compound & case & functional & remark & result \\
\hline
crystalline BAs (F-43m) containing 6.25 Ge_As impurities per hundred As sites (2.3×10²¹ cm⁻³) & periodically repeated neutral dopants, lattice constants fixed at the undoped r2SCAN values, no SOC & LAK on r2SCAN geometries & the same calculation in HSE06 missed its lab check & calculated bandgap shift upon doping, measured between the host-like band edges -0.098 eV \\
W-doped InGaZnO4 (R3m, 4% of Zn sites, 4.9×10²⁰ cm⁻³) & Ga, Zn in separate layers, ordered array of neutral dopants, undoped-host r2SCAN cell, site point group 3m, SOC off & TASK on r2SCAN geometries & the same calculation in HSE06 missed its lab check & calculated bandgap shift upon doping, measured between the host-like band edges -0.040 eV \\
In_Mg-doped MgZnO2 (Pmc21) at 6.25% site fraction, 1.3×10²¹ In/cm³ & non-SOC calculation, ordered alloy host at its undoped r2SCAN lattice constants, periodic neutral impurity array & TASK on r2SCAN geometries & the same calculation in HSE06 missed its lab check & calculated bandgap shift upon doping, measured between the host-like band edges -0.401 eV \\
rutile-phase GeO2 (space group P42/mnm) with 2.08% of the Ge atoms replaced by Sn (7.5×10²⁰ cm⁻³) & periodically repeated neutral dopants, lattice constants fixed at the undoped r2SCAN values, no SOC & LAK on r2SCAN geometries & the same calculation in HSE06 missed its lab check & calculated bandgap shift upon doping, measured between the host-like band edges 0.053 eV \\
α-Ga2O3 (R-3c) doped with Sn on 3.12% of the Ga sites (1.3×10²¹ cm⁻³) & periodically repeated neutral dopants, lattice constants fixed at the undoped r2SCAN values, no SOC & LAK on r2SCAN geometries & the same calculation in HSE06 missed its lab check & calculated bandgap shift upon doping, measured between the host-like band edges -0.060 eV \\
InGaZnO4 (R3m) with Ta on 11.1% of the Ga sites (1.4×10²¹ cm⁻³) & crystal with Ga and Zn in separate layers, periodic array of neutral dopants, at the undoped r2SCAN lattice, site symmetry m, no spin-orbit coupling & HSE06 on r2SCAN geometries & this method missed its lab check; another form is close in energy, and other methods may prefer it & calculated bandgap shift upon doping, measured between the host-like band edges -0.137 eV \\
InAlP2 (P-4m2) with 6.25% S substitution for P (1.4×10²¹ cm⁻³) & non-SOC calculation, ordered alloy host at its undoped r2SCAN lattice constants, periodic neutral impurity array & HSE06 on r2SCAN geometries & this method missed its lab check & calculated bandgap shift upon doping, measured between the host-like band edges -0.009 eV \\
AlP (F-43m) with O replacing 3.12% of the P atoms (7.6×10²⁰ cm⁻³) & periodically repeated neutral impurity with 3m point symmetry, at the pure host's r2SCAN lattice constants, SOC not included & HSE06 on r2SCAN geometries & not checked against measurements; other states lie between the host-like edges & calculated bandgap shift upon doping, measured between the host-like band edges 0.057 eV; calculated gap between occupied and unoccupied bands of the doped supercell at the sampled k-points 0.562 eV \\
2H-MoS2 (P63/mmc) containing 2.3×10²¹ cm⁻³ substitutional I_S defects (6.25% of S sites) & non-SOC calculation, bulk layered phase, ordered array of charge-neutral dopants, undoped lattice constants from r2SCAN+rVV10 & LAK on r2SCAN+rVV10 geometries & the same calculation in HSE06 missed its lab check & calculated bandgap shift upon doping, measured between the host-like band edges -0.205 eV \\
selenium-doped cubic BN (space group F-43m), 1.56% N-site substitution, 1.3×10²¹ cm⁻³ & periodically repeated neutral dopants, lattice constants fixed at the undoped r2SCAN values, no SOC & HSE06 on r2SCAN geometries & this method missed its lab check & calculated bandgap shift upon doping, measured between the host-like band edges -0.269 eV \\
ZnS in the cubic F-43m structure with 3.12% of the S atoms replaced by Br (8.0×10²⁰ cm⁻³) & periodically repeated neutral dopants, lattice constants fixed at the undoped r2SCAN values, no SOC & LAK on r2SCAN geometries & the same calculation in HSE06 missed its lab check & calculated bandgap shift upon doping, measured between the host-like band edges -0.005 eV \\
InAlP2 in the P-4m2 structure with 3.12% substitution of In by Mg (3.4×10²⁰ cm⁻³) & non-SOC calculation, ordered alloy host at its undoped r2SCAN lattice constants, periodic neutral impurity array & r2SCAN meta-GGA & the same calculation in HSE06 missed its lab check & calculated bandgap shift upon doping, measured between the host-like band edges 0.002 eV \\